| compound | symmetry | method | PDOS(E_F) of zirconium 4d orbitals per eV per atom of Zr | PDOS(E_F) of gallium 4s orbitals per eV per atom of Ga | PDOS(E_F) of gallium 4p orbitals per eV per atom of Ga | PDOS(E_F) of aluminum 3p orbitals per eV per atom of Al |
|---|---|---|---|---|---|---|
| Zr2GaAl2 | Fdd2 | r2SCAN | 0.80 | 0.010 | 0.11 | 0.14 |